DFT results

At the r2SCAN level, SrCdPF in P4/nmm shows an atomic volume of 20.2 Å³/atom.